Simulation summary

HSE run on diamond cubic silicon [Fd-3m, cubic], (In_Si–Au_Si) defect complex, charge 0, spin 1, about C3v symmetry, nucleus: Si with 4 Si at 2.34 to 2.36 Å, 3.93 Å from the atom with the most spin, mean of 6 alike (remark: the ground state is unsure; the isotropic part lacks core polarization) finished: weakest principal silicon-29 hyperfine coupling = -0.82 MHz, intermediate-magnitude principal value of the ²⁹Si hyperfine tensor = -1.00 MHz, largest-magnitude principal component of A(²⁹Si) = -6.62 MHz
HSE run on alpha-quartz silicon dioxide, (Zr_Si–Zr_Si) defect complex, charge +1, spin 1/2, about C1 symmetry, nucleus: Si with 4 O at 1.59 to 1.63 Å, 3.5 Å from the atom with the most spin (remark: the isotropic part lacks core polarization) finished: weakest principal silicon-29 hyperfine coupling = 2.11 MHz, intermediate-magnitude principal value of the ²⁹Si hyperfine tensor = 3.06 MHz, largest-magnitude principal component of A(²⁹Si) = 3.43 MHz